At the DFT (r2SCAN) level, the (010) surface of Ti3Mo5 (C2/m) (4.5 Å film) shows a N(E) within ~0.2 eV of EF of 1.522 states/eV per atom.
At the HSEsol level, the (10-10) surface of Zr2Si (P-62m) (6.3 Å film) shows an E_vac − EF of 3.77 eV.
At the AM05 level, HfIrCoAl (I4̄m2, #119) shows a magnetization M of 0.24 Bohr magnetons per atom.
At the hybrid DFT (HSE06) level, the (001) surface of BaSi2 (P4332) (11.7 Å film) shows an E_vac − EF of 2.96 eV.
At the DFT (PBEsol) level, a (101̄0)-oriented surface of TiNiGa (P6̄2m, #189) (5.8 Å slab) shows an E_vac − EF of 4.31 eV.
According to DFT (LDA), Hg replacing Cu in chalcopyrite CuAlS₂ (I4̄2d, #122) (Hg doping level: 10%) has a total spin moment per cell of 0.922 μ_B and a highest spin moment of any atom of 0.220 μ_B.
According to HISS, the (10-11) surface of ilmenite-type ZnSnO3 (R-3) (8.7 Å film) has a CBM depth below vacuum of 4.71 eV.
At the rVV10 level, SnGeTe₃ (P3̄1m, #162) shows a N(E) within ~0.2 eV of EF of 0.438 states/eV per atom.
At the DFT (r2SCAN) level, the (100) surface of InGa3N4 (I-42m) (9.3 Å film) shows an ionisation energy of 4.54 eV.
According to optB86b-vdW, Pt substituting for Fe in MnFeIrAl (R3m) (1 in 8) (remark: doubtful: it includes the strain energy of another functional's geometry) has an energy of substitution of -0.60 eV.
According to N12, a (112̄0)-oriented surface of Cs₃K₂AuAs₂ (R3̄m, #166) (14.9 Å slab) has a CBM depth below vacuum of 1.71 eV.
At the hybrid DFT (HSE06) level, a (100)-oriented surface of Ba₄GaO (Pmn2₁, #31) (10.6 Å slab) shows a theoretical bandgap of 0.00 eV.
According to DFT (PBEsol), Cd₃ZnHg₂O₆ (C2/m, #12) (remark: doubtful) has a mean electronic dielectric constant ε∞ of 6.497 and a direction-averaged n(0) of 2.549.
At the hybrid DFT (HSE06) level, the (111) surface of L12 MnPd3 (Pm-3m) (8.9 Å film) (remark: doubtful: it includes the strain energy of another functional's geometry) shows a surface energy γ of 1.28 J/m^2.
According to DFT (r2SCAN), neutral antisite Cr on the Sn sublattice in ZnCr₂SnO₆ (R3, #146) (40-atom simulation cell, with respect to the elemental phases) has a formation enthalpy of -0.98 eV.
At the hybrid DFT (HSE06) level, a (110)-oriented surface of Ti₄Nb₃ (I4/mmm, #139) (11.5 Å slab) shows a theoretical bandgap of 0.00 eV.
At the DFT (PBEsol) level, PuCl₃ (P6₃/m, #176) shows an E_form of -2.08 eV/atom. Experiment gives it a formation enthalpy of -229.8 kcal/mol (298 K).
At the optPBE-vdW level, ZrNb2VN4 (Imm2) shows a N(E) within ~0.2 eV of EF of 0.434 states/eV per atom.
At the DFT (r2SCAN) level, a neutral vacant Zr site in HfZrPd₄In₂ (P6̄m2, #187) (32-atom simulation cell, with respect to the elemental phases) shows a formation enthalpy of 3.15 eV.
According to DFT (r2SCAN), a (110)-oriented surface of Sc₃RhNi₂ (P4/mmm, #123) (4.4 Å slab) has an E_vac − EF of 3.39 eV.
At the HISS level, a 2D slab of Sn₂O₃ (C2/m, #12) (2 monolayers) shows a theoretical bandgap of 2.91 eV.
According to MS-PBEl, Mo₂VReTe₈ (Pmm2, #25) (remark: doubtful: it includes the strain energy of another functional's geometry) has an E_form of -0.17 eV/atom.
According to DFT (r2SCAN), a neutral Sc vacancy (6-fold site) in CsSc3Cu2Te6 (C2/m) (36-atom cell) has a mean radial displacement of the defect's first coordination shell (positive outward) of 0.013 Å and a largest atomic shift in the host crystal of 0.083 Å.
According to r2SCAN+SOC, a (100)-oriented surface of SrIn₂I₄ (C2/m, #12) (12.2 Å slab) has a CBM depth below vacuum of 3.11 eV.